Calculations on the reaction O-SnCl* + Sb(SiMe3)3 → O-Sn(Sb(SiMe3)2)* + SiMe3Cl (ligand swap with a co-reactant; following O-H* + SnCl2 → O-SnCl* + HCl; the grafted Sn is bonded to one O and one OH of the surface) on α-cristobalite SiO$_{2}$(101) with single silanols (one OH per surface Si) at 4.9 per nm² (lateral cell area of 1.63 nm²) with transition-state theory on HSE06-D3(BJ)//r2SCAN+rVV10 (remark: not checked against measurements) yield a base-10 logarithm of the rate constant (s⁻¹) at 100 °C, with the adsorbed state as the initial state of -6.1, a base-10 logarithm of the rate constant (s⁻¹) at 200 °C, with the adsorbed state as the initial state of -2.2, a base-10 logarithm of the rate constant (s⁻¹) at 300 °C, with the adsorbed state as the initial state of 0.3 and a base-10 logarithm of the rate constant (s⁻¹) at 400 °C, with the adsorbed state as the initial state of 2.1.